3-layer MoS₂ slab with the stacking sequence AbA BcB CaC, stacking written from the bottom layer up, anion sites capitalized, field D/ε0 applied normal to the layers, positive toward the top, no relaxation in the field, top vacuum referenced to bottom vacuum after subtracting the applied potential ramp by r²SCAN+rVV10 (remark: not checked against measurements) => electrostatic potential step at 2 V/nm 2969.0 mV
adsorbate-free Ru(0001), surface Ru atom (bonded to 9 Ru, and to 2 Si of the adsorbate; 0.1 Å above the adsorbate-free surface's top heavy atom) beside reacted Si2H6 (split into H2Si2 (on Ru) and 4 × H (on Ru)), surface coverage 0.99 nm⁻² by r²SCAN ΔSCF on r²SCAN+rVV10 geometries (remark: its lab check passed, but had no case like this; other products may be lower) => core-level Ru 3d5/2 binding energy (from the Fermi level, calibrated to one measured line) 279.65 eV, core-level Ru 3d5/2 binding-energy shift (relative to the substrate's own line) -0.35 eV, initial-state part of the Ru 3d5/2 shift (relative to the substrate's own line) -0.44 eV, final-state (screening) part of the Ru 3d5/2 shift (relative to the substrate's own line) 0.09 eV
(111) face of TiN with a full O adlayer, one-third H-capped, occupying the positions of the missing next N layer, Hf atom (bonded to 4 Cl, and to O of the surface) of intact adsorbed HfCl4, surface coverage 1.08 nm⁻² by r²SCAN ΔSCF on r²SCAN+rVV10 geometries (remark: its lab check passed, but had no case like this; an idealized termination; its calibration, in a metal, may not carry over; less sure for a transition metal in a compound) => core-level Hf 4f7/2 binding energy (from the Fermi level, calibrated to one measured line) 16.91 eV
amorphous indium gallium zinc oxide with an atomic ratio of In:Ga:Zn = 2:2:1, O atom (bonded to 1 In, 1 Ga and 1 Zn; 2.79 Å from the defect) at interstitial H (charge -1; as a hydroxyl; nearest metals Ga at 2.4 Å, In at 2.6 Å, In at 2.6 Å, In at 2.6 Å and In at 2.9 Å) by LAK on r²SCAN geometries (remark: such values missed their lab check; a learned potential made the glass; it may ionize in a larger cell; metals trap two of the electrons, and in HSE06 such forms are almost never as stable as charge +1) => quadrupole coupling C_Q of ¹⁷O 5.23 MHz
the aqueous cleavage of the Si-Ge bond of SiH2(GeH3)-GeH3 (a cluster model of SiGe) by HF2⁻ with NH4⁺, 3 further explicit waters, etchant at 1 mol/L, its parts already together, associative path by PBE0-D3(BJ)/SMD//B3LYP-D4 (remark: this method missed its lab check; the change with temperature is unreliable; rough, as its top isn't a saddle; ωB97M-V's barriers for Ge and SiGe are far above those from measured etch rates) => log10 of the Eyring rate per bond in s⁻¹ (80 °C, 1 mol/L of preassociated etchant) -2.4
wurtzite Al0.75Sc0.25N with Ca on 4.17% of the cation sites and Si on 4.17% of the cation sites, stress-free, one quasi-random Al32Sc12Si2Ca2N48 cell by LDA (remark: the same calculation in r2SCAN+rVV10 missed its lab check) => optical permittivity perpendicular to c 5.23, optical permittivity along c 5.47
an adatom of Y on free-standing monolayer 2H-MoTe2 by HSE06 (remark: such sites, shapes and spins missed their lab check) => height of the Y atom above the sheet's outer atomic plane (charge -1) 1.99 Å, Bader charge of the Y atom (charge -1) 1.04 e
amorphous indium gallium zinc oxide with an atomic ratio of In:Ga:Zn = 1:1:2, O atom (neighbours Zn at 1.92 Å (which has 4 O), In at 2.13 Å (5 O), Ga at 2.16 Å (4 O), In at 2.21 Å (6 O); 2.45 Å from the defect) at an O vacancy (charge 0; the missing O was bonded to 2 Ga and 1 Zn; nearest metals Ga at 1.6 Å, Ga at 1.6 Å, Zn at 2.4 Å, Zn at 3.2 Å and Zn at 3.6 Å) by r²SCAN with half a core hole (remark: such values missed their lab check; a learned potential made the glass) => shift of the onset of the O K-edge absorption (relative to the same atom without the defect) 0.05 eV, shift of the centroid of the O K-edge absorption (relative to the same atom without the defect) -0.27 eV
aluminum nitride (AlN) (P6₃mc, #186), ordered alloy with indium at a site fraction x = 1/8 on the aluminum sublattice, WZ structure, P3m1 Al₇InN₈ cell, charge state q = 0, tension ∥ [0001], other σij = 0 by r2SCAN => volume change (at 14% tensile strain) 10.5 %, volume change (at 15% tensile strain) 11.6 %
tetragonal WSi₂(112) slab with one atom of its terminating Si plane replaced by In by rev-vdW-DF2 => height of In above the clean surface's top atoms 0.58 Å, displacement of In from the lattice site 0.59 Å, distance from In to the nearest W 2.83 Å, distance from In to the nearest Si 2.87 Å, Bader charge of In 0.32 e, largest displacement of a host atom 0.14 Å
4H-SiC, La(C), site 2b, first coordination shell 4 × Si, average site–Si distance 1.88 Å by r2SCAN (remark: this charge state isn't settled) => distance from the La atom to its nearest neighbour, Si (charge +5) 2.59 Å, displacement of the La atom from the lattice site (charge +5) 0.44 Å, distance from the La atom to its nearest neighbour, Si (charge +3) 2.49 Å, displacement of the La atom from the lattice site (charge +3) 0.91 Å, distance from the La atom to its nearest neighbour, Si (charge +2) 2.61 Å, displacement of the La atom from the lattice site (charge +2) 0.66 Å
perovskite-type CaTiO₃ in which hafnium replaces 1 of the titanium atoms in 8 formula units, stress-free, space group P1, pseudocubic axes a ≤ b ≤ c, single domain at 0 K and fixed strain by PBEsol (remark: the same calculation in r2SCAN+rVV10 missed its lab check; functionals disagree on how polar it is; the cell is polar, so this may be a frozen ferroelectric's response; r2SCAN+rVV10 overestimates undoped CaTiO3's permittivity) => permittivity between fields of ±1 MV/cm (along a) 174, polarization induced by 1 MV/cm (along a, in the stiffer sense) 14.88 μC/cm², energy density stored at 1 MV/cm (along a, in the stiffer sense) 5.68 J/cm³, polarization induced by 1 MV/cm (along a, in the softer sense) 15.84 μC/cm², energy density stored at 1 MV/cm (along a, in the softer sense) 5.64 J/cm³
gaseous GeMeBr3, name: tribromo(methyl)germane by ωB97X-D3(BJ) => zero-point energy 1.096 eV, lowest harmonic wavenumber 89 cm-1, highest harmonic wavenumber 3186 cm-1
amorphous InGaZnO4 of low density (5.53 g/cm³), O atom (bonded to 1 In, 1 Ga and 1 Zn; 1.62 Å from the defect) at interstitial H (charge -1; as a hydroxyl; nearest metals Ga at 2.3 Å, Zn at 2.4 Å, Zn at 2.7 Å, Ga at 2.8 Å and In at 2.9 Å) by LAK on r²SCAN geometries (remark: such values missed their lab check; a learned potential made the glass; metals trap two of the electrons, and in HSE06 such forms are almost never as stable as charge +1) => quadrupole coupling C_Q of ¹⁷O 3.68 MHz
near-interface trivalent silicon (two Si back bonds, one O back bond), HfO₂/SiO₂ bilayer on Si(001), 0.6 Å into the Si from interface 1, the upper (001) face of Si against SiO2, total charge 0, reaction: Si• + HF → Si-F + H by HSE06 (remark: one path at one site in one model; the released atom ends up bonded, not free; not checked against measurements) => energy of the transition state relative to the neutral dangling bond alone and HF in the gas 0.98 eV, energy of the final state relative to the neutral dangling bond alone and HF in the gas -0.69 eV, reaction energy from separated reactants to separated products -0.02 eV
monoclinic ordered Hf₀.₅Zr₀.₅O₂ (Pc, #7), Mg(Hf), chemically ordered alloy, most stable configuration at every charge state by HSE06 (remark: not checked against measurements) => relaxation volume (charge -1, Fermi level at the valence band top) 1.3 Å³, relaxation volume (charge -1, Fermi level at the conduction band bottom) -0.4 Å³
CH3CHNC(CH3)NC(CH2)CH3 adsorbed on Ni-terminated δ-Ni2Si(100) (axes b < a < c) by rev-vdW-DF2 => shortest bond from adsorbate C to surface Ni 2.01 Å, shortest bond from adsorbate N to surface Ni 1.96 Å, shortest bond from adsorbate N to surface Si 1.83 Å, longest C-C bond length within the adsorbate 1.52 Å, longest C-N bond length within the adsorbate 1.46 Å
amorphous Si₃N₄, surface groups: 4.3 NH₂/nm² + 4.3 NH/nm², reaction N-[C4H8O]* + Hf(OtBu)4 → N-Hf(OtBu)3* + [C4H8O]OtBu* (Hf(OtBu)4 = tetrakis(tert-butoxo)hafnium) at a full inhibitor layer of butanal (bound by butanal → C4H8O*; 0.9 per nm²), surface cell area 1.16 nm² by r²SCAN+rVV10 (remark: not checked against measurements; a higher saddle may lie on the way; an unconfirmed saddle; its edge-sharing tetrahedra may be unusually reactive; one patch of a glass that a learned potential made; the slab has a lower form) => transition-state energy (relative to the separated reactants) 1.23 eV
gaseous MoBr4, 10 Pa in a N₂ background of 100 Pa by ωB97M-V//PBE0-D3(BJ) (remark: not checked against measurements; a ground state's spin is unsure) => log10 of the equilibrium fraction of formula units that are monomers (100 °C) 0.0, log10 of the equilibrium fraction of formula units that are monomers (200 °C) 0.0, log10 of the equilibrium fraction of formula units that are monomers (300 °C) 0.0, log10 of the equilibrium fraction of formula units that are monomers (400 °C) 0.0
isolated Ir adatom on Ir(111) with 0.25 ML of Mo substituted into the surface layer by r²SCAN+rVV10 (remark: the added element's arrangement is assumed) => distance to the nearest Mo atom (at its lowest site) 2.33 Å, height above the clean surface's outermost atom (at its lowest site) 1.81 Å, Bader charge (at its lowest site) -0.29 e, magnitude of its Hirshfeld spin moment (at its lowest site) 0.00 μB
amorphous Ta₂O₅ with 4.7 OH/nm², full inhibitor layer of ethanol (bound by EtOH + OH* → C2H5O* + H2O), in-plane cell area 1.27 nm², areal density of 4.7 molecules/nm² by ωB97M-V//r²SCAN+rVV10 (remark: r2SCAN+rVV10 missed its lab check on layers' densities and losses; one patch of a glass that a learned potential made; the slab has a lower form) => mean reaction energy per molecule -0.25 eV, reaction energy of putting back the most weakly held molecule 0.06 eV
gaseous silicon difluoride (SiF2), Si atom (bonded to 2 F), molecule in vacuo by r²SCAN+rVV10 => bond length Si-F 1.60 Å
m-HfO₂(001) on a-SiO₂, Hf atom (bonded to 7 O at 2.04 to 2.43 Å; 2.5 Å from the defect's centre; 0.7 Å into the monoclinic HfO2 from the interface) at interstitial H (charge +1; 0.4 Å into the amorphous SiO2 from the interface) in a stack by HSE06 ΔSCF (remark: atoms' shifts narrowly missed their lab check; one small model of the interface; the frozen core made Hf's shifts 21% too large in test molecules) => core-level Hf 4f binding-energy shift (relative to the same atom without the defect) 0.76 eV
gas-phase reaction AsH2(NMe2) → AsH3 + MeN=CH2 by ωB97M-V//PBE0-D3(BJ) (remark: not checked against measurements) => reaction enthalpy at 298 K 61.5 kJ/mol, Gibbs energy of reaction at 298 K and 1 bar 17 kJ/mol, Gibbs energy of reaction at 500 K and 1 bar -14 kJ/mol, Gibbs energy of reaction at 700 K and 1 bar -43 kJ/mol